DFT results

crystal, system, method, remark, result
substitution step from [Ge(OH)4] + C2H4O3 to [Ge(C2H2O3)(OH)2(H2O)] + H2O in water, "ligand, in any protonation state: glycolate", PBE0-D3(BJ)/SMD//B3LYP-D4 with no outer waters, "not checked against measurements, and ωB97M-V/SMD's mean absolute error on binding constants is 8.1 log units", log10 of the equilibrium constant at 25 °C -1.3
the aqueous equilibrium [WO2F2(OH)2]²⁻ + HF ⇌ [WO2F3(OH)]²⁻ + H2O, -, r²SCAN-D4/SMD//B3LYP-D4 with no outer waters, "not checked against measurements, and ωB97M-V/SMD's mean absolute error on binding constants is 8.1 log units", log10 of the equilibrium constant at 25 °C 9.3
the aqueous equilibrium [MoO2(OH)2(H2O)] + H4SiO4 ⇌ [MoO2(H3SiO4)(OH)(H2O)2], "ligand, in any protonation state: silicate", PBE0-D3(BJ)/SMD//B3LYP-D4 with no outer waters, "not checked against measurements, and ωB97M-V/SMD's mean absolute error on binding constants is 8.1 log units", log10 of the equilibrium constant at 25 °C -1.1
aqueous equilibrium [WO3(OH)]⁻ + C3H4O4 ⇌ [WO2(C3H2O4)(OH)(H2O)]⁻, "ligand, in any protonation state: malonate", r²SCAN-D4/SMD//B3LYP-D4 with no outer waters, "not checked against measurements, and ωB97M-V/SMD's mean absolute error on binding constants is 8.1 log units", log10 of the equilibrium constant at 25 °C 5.1
ligand exchange [TaO(OH)3(H2O)2] + C4H6O5 → [Ta(C4H4O5)(OH)3(H2O)] + 2 H2O in water, "ligand, in any protonation state: L-malate", ωB97M-V/SMD//B3LYP-D4 with 12 explicit outer waters plus a DLPNO-CCSD(T) correction found without them, "not checked against measurements, and ωB97M-V/SMD's mean absolute error on binding constants is 1.8 log units", log10 of the equilibrium constant at 25 °C 2.1
ligand exchange [NbO(OH)3(H2O)2] + C2H8O7P2 → [NbO(C2H6O7P2)(OH)(H2O)2] + 2 H2O in water, "ligand, in any protonation state: 1-hydroxyethane-1,1-diphosphonate", PBE0-D3(BJ)/SMD//B3LYP-D4 with no outer waters, "not checked against measurements, and ωB97M-V/SMD's mean absolute error on binding constants is 8.1 log units", log10 of the equilibrium constant at 25 °C 13.8
the aqueous equilibrium [Ti(OH)4(H2O)2] + NH3 ⇌ [Ti(NH3)(OH)4] + 2 H2O, -, LC-ωPBE-D3(BJ)/SMD//B3LYP-D4 with no outer waters, "not checked against measurements, and ωB97M-V/SMD's mean absolute error on binding constants is 8.1 log units", log10 of the equilibrium constant at 25 °C 6.7
[WO3(O2)]2- + H2O2 = [WO(O2)2(OH)2]2- (aqueous), "ligand, in any protonation state: peroxide", LC-ωPBE-D3(BJ)/SMD//B3LYP-D4 with no outer waters, "not checked against measurements, and ωB97M-V/SMD's mean absolute error on binding constants is 8.1 log units", log10 of the equilibrium constant at 25 °C 2.2
aqueous equilibrium [TaO(OH)4(H2O)]⁻ + C4H6O6 ⇌ [Ta(C4H3O6)(OH)3]⁻ + 3 H2O, "ligand, in any protonation state: L-tartrate", r²SCAN-D4/SMD//B3LYP-D4 with no outer waters, "not checked against measurements, and ωB97M-V/SMD's mean absolute error on binding constants is 8.1 log units", log10 of the equilibrium constant at 25 °C 18.6
substitution step from [As(OH)3] + H4SiO4 to [As(H3SiO4)(OH)2] + H2O in water, "ligand, in any protonation state: silicate", ωB97M-V/SMD//B3LYP-D4 with no outer waters, "not checked against measurements, and ωB97M-V/SMD's mean absolute error on binding constants is 8.1 log units", log10 of the equilibrium constant at 25 °C -0.9; standard Gibbs energy of reaction at 25 °C 4.9 kJ/mol
the aqueous equilibrium [MoO2F(OH)(H2O)2] + HF ⇌ [MoO2F2(H2O)2] + H2O, -, ωB97M-V/SMD//B3LYP-D4 with no outer waters, "not checked against measurements, and ωB97M-V/SMD's mean absolute error on binding constants is 8.1 log units", log10 of the equilibrium constant at 25 °C 5.6; standard Gibbs energy of reaction at 25 °C -32.0 kJ/mol
aqueous-phase association [Sb(OH)3] + H4SiO4 ⇌ [Sb(H3SiO4)(OH)2(H2O)], "ligand, in any protonation state: silicate", LC-ωPBE-D3(BJ)/SMD//B3LYP-D4 with no outer waters, "not checked against measurements, and ωB97M-V/SMD's mean absolute error on binding constants is 8.1 log units", log10 of the equilibrium constant at 25 °C -1.7
substitution step from [ZrF3(OH)(H2O)4] + HF to [ZrF4(H2O)4] + H2O in water, -, DLPNO-CCSD(T)/CBS//B3LYP-D4 plus ωB97M-V/SMD solvation with no outer waters, "not checked against measurements, and ωB97M-V/SMD's mean absolute error on binding constants is 8.1 log units", log10 of the equilibrium constant at 25 °C 10.2
aqueous equilibrium [B(OH)4]⁻ + C2H2O4 ⇌ [B(C2O4)(OH)2]⁻ + 2 H2O, "ligand, in any protonation state: oxalate", DLPNO-CCSD(T)/CBS//B3LYP-D4 plus ωB97M-V/SMD solvation with no outer waters, "not checked against measurements, and ωB97M-V/SMD's mean absolute error on binding constants is 8.1 log units", log10 of the equilibrium constant at 25 °C 16.0
ligand exchange between [Sb(OH)4]⁻ and C2H4O2 yielding [Sb(C2H3O2)(OH)3]⁻ and H2O in aqueous solution, "ligand, in any protonation state: acetate", r²SCAN-D4/SMD//B3LYP-D4 with no outer waters, "not checked against measurements, and ωB97M-V/SMD's mean absolute error on binding constants is 8.1 log units", log10 of the equilibrium constant at 25 °C 7.8
substitution step from [Si(OH)4] + C6H6O3 to [Si(C6H5O3)(OH)3] + H2O in water, "ligand, in any protonation state: maltolate", ωB97M-V/SMD//B3LYP-D4 with no outer waters, "not checked against measurements, and ωB97M-V/SMD's mean absolute error on binding constants is 8.1 log units", log10 of the equilibrium constant at 25 °C -1.8; standard Gibbs energy of reaction at 25 °C 10.2 kJ/mol
the aqueous equilibrium [PtCl3(OH)3]²⁻ + Cl⁻ + H⁺ ⇌ [PtCl4(OH)2]²⁻ + H2O, -, r²SCAN-D4/SMD//B3LYP-D4 with no outer waters and a literature proton hydration energy, "not checked against measurements, and ωB97M-V/SMD's mean absolute error on binding constants is 8.1 log units", log10 of the equilibrium constant at 25 °C 14.0
the aqueous equilibrium [Hf(OH)6]²⁻ + C2H4O2 ⇌ [Hf(C2H3O2)(OH)5]²⁻ + H2O, "ligand, in any protonation state: acetate", ωB97M-V/SMD//B3LYP-D4 with 12 explicit outer waters, "not checked against measurements, and ωB97M-V/SMD's mean absolute error on binding constants is 1.8 log units; a structure keeps a stray imaginary mode", log10 of the equilibrium constant at 25 °C 7.0; standard Gibbs energy of reaction at 25 °C -39.8 kJ/mol
aqueous-phase association [GeF(OH)3(H2O)] + HF ⇌ [GeF2(OH)2(H2O)2], -, ωB97M-V/SMD//B3LYP-D4 with 12 explicit outer waters plus a DLPNO-CCSD(T) correction found without them, "not checked against measurements, and ωB97M-V/SMD's mean absolute error on binding constants is 1.8 log units", log10 of the equilibrium constant at 25 °C -1.9
complexation of [MoCl(OH)3(H2O)2] by Cl⁻ in water that consumes H⁺ and yields [MoOCl2(H2O)3] plus H2O, -, ωB97M-V/SMD//B3LYP-D4 with no outer waters and a literature proton hydration energy, "not checked against measurements, and ωB97M-V/SMD's mean absolute error on binding constants is 8.1 log units", log10 of the equilibrium constant at 25 °C 7.5; standard Gibbs energy of reaction at 25 °C -42.9 kJ/mol
ligand exchange between [CrO2F2(OH)]⁻ and HF yielding [CrO2F3]⁻ and H2O in aqueous solution, -, ωB97M-V/SMD//B3LYP-D4 with 12 explicit outer waters, "not checked against measurements, and ωB97M-V/SMD's mean absolute error on binding constants is 1.8 log units", log10 of the equilibrium constant at 25 °C 1.5; standard Gibbs energy of reaction at 25 °C -8.4 kJ/mol
[MoO4]2- + C9H7NO = [MoO3(C9H6NO)(OH)]2- (aqueous), "ligand, in any protonation state: 8-hydroxyquinolinate", ωB97M-V/SMD//B3LYP-D4 with no outer waters, "not checked against measurements, and ωB97M-V/SMD's mean absolute error on binding constants is 8.1 log units", log10 of the equilibrium constant at 25 °C -6.3; standard Gibbs energy of reaction at 25 °C 36.2 kJ/mol
aqueous ligand exchange reaction [TiO(OH)4]²⁻ + H3PO4 → [Ti(PO4)(OH)3(H2O)]²⁻ + H2O, "ligand, in any protonation state: phosphate", ωB97M-V/SMD//B3LYP-D4 with 12 explicit outer waters, "not checked against measurements, and ωB97M-V/SMD's mean absolute error on binding constants is 1.8 log units", log10 of the equilibrium constant at 25 °C 12.0; standard Gibbs energy of reaction at 25 °C -68.5 kJ/mol
the aqueous equilibrium [Ti(OH)4(H2O)2] + C4H7NO4 ⇌ [Ti(C4H6NO4)(OH)3(H2O)] + 2 H2O, "ligand, in any protonation state: L-aspartate", ωB97M-V/C-PCM//B3LYP-D4 with no outer waters, "not checked against measurements, and ωB97M-V/SMD's mean absolute error on binding constants is 8.1 log units", log10 of the equilibrium constant at 25 °C 8.0
aqueous equilibrium [GeCl2(OH)2(H2O)] + Cl⁻ + H⁺ ⇌ [GeCl3(OH)] + 2 H2O, -, ωB97M-V/SMD//B3LYP-D4 with no outer waters and a literature proton hydration energy, "not checked against measurements, and ωB97M-V/SMD's mean absolute error on binding constants is 8.1 log units", log10 of the equilibrium constant at 25 °C 4.1; standard Gibbs energy of reaction at 25 °C -23.2 kJ/mol
ligand exchange between [MoO3(OH)]⁻ and C6H6O yielding [MoO3(C6H5O)]⁻ and H2O in aqueous solution, "ligand, in any protonation state: phenolate", r²SCAN-D4/SMD//B3LYP-D4 with no outer waters, "not checked against measurements, and ωB97M-V/SMD's mean absolute error on binding constants is 8.1 log units", log10 of the equilibrium constant at 25 °C -2.1
the aqueous equilibrium [Hf(C3H2O4)(OH)2(H2O)4] + C3H4O4 ⇌ [Hf(C3H2O4)2(H2O)3] + 3 H2O, "ligand, in any protonation state: malonate", PBE0-D3(BJ)/SMD//B3LYP-D4 with 12 explicit outer waters, "not checked against measurements, and ωB97M-V/SMD's mean absolute error on binding constants is 1.8 log units", log10 of the equilibrium constant at 25 °C 13.2
ligand exchange between [WO3(OH)]⁻ and C4H6O6 yielding [WO2(C4H4O6)(OH)]⁻ and H2O in aqueous solution, "ligand, in any protonation state: L-tartrate", DLPNO-CCSD(T)/CBS//B3LYP-D4 plus ωB97M-V/SMD solvation with no outer waters, "not checked against measurements, and ωB97M-V/SMD's mean absolute error on binding constants is 8.1 log units", log10 of the equilibrium constant at 25 °C 6.0
aqueous equilibrium [MoO3(OH)]⁻ + HF + H2O ⇌ [MoO3F(H2O)2]⁻, -, r²SCAN-D4/SMD//B3LYP-D4 with 12 explicit outer waters, "not checked against measurements, and ωB97M-V/SMD's mean absolute error on binding constants is 1.8 log units", log10 of the equilibrium constant at 25 °C -0.5
aqueous equilibrium [GeCl(OH)3] + Cl⁻ + H⁺ ⇌ [GeCl2(OH)2(H2O)], -, ωB97M-V/SMD//B3LYP-D4 with 12 explicit outer waters, "not checked against measurements, and ωB97M-V/SMD's mean absolute error on binding constants is 1.8 log units", log10 of the equilibrium constant at 25 °C -3.2; standard Gibbs energy of reaction at 25 °C 18.4 kJ/mol
[MoO4]2- + H3PO4 = [MoO2(PO4)(OH)(H2O)]2- (aqueous), "ligand, in any protonation state: phosphate", ωB97M-V/SMD//B3LYP-D4 with 12 explicit outer waters, "not checked against measurements, and ωB97M-V/SMD's mean absolute error on binding constants is 1.8 log units", log10 of the equilibrium constant at 25 °C 1.0; standard Gibbs energy of reaction at 25 °C -5.7 kJ/mol
aqueous equilibrium [Sb(OH)3] + HSO4⁻ + H⁺ ⇌ [Sb(SO4)(OH)(H2O)2], "ligand, in any protonation state: sulfate", PBE0-D3(BJ)/SMD//B3LYP-D4 with no outer waters and a literature proton hydration energy, "not checked against measurements, and ωB97M-V/SMD's mean absolute error on binding constants is 8.1 log units", log10 of the equilibrium constant at 25 °C -2.0